DFT results

According to r2SCAN meta-GGA, ZnAl2P2S (space group Pca2_1, #29) has a modulus of elasticity in shear of 45 GPa and a modulus of elasticity of 114 GPa.
At the r²SCAN+rVV10 level, LaCd3PSe3 (space group R3m, #160) shows a net magnetic moment μ of 0.00 μB per atom.